Simulation summary

Within PBE, orthorhombic YNiSi3 [Cmmm, #65] (remark: doubtful: it includes the strain energy of another functional's geometry) is found to have an E_form of -0.67 eV per atom.
a monoclinic KO3Cl(010) slab (5.6 Å film) was studied in PBE0@PBE, where its IP equals 8.37 eV.